{"compound": "GeN8Si5", "space_group": "#82", "method": "PBE", "V/N [Å³ per atom]": 10.0}
{"compound": "AlGaIn2Se6", "space_group": "#187", "method": "PBEsol", "V/N [Å³ per atom]": 24.3}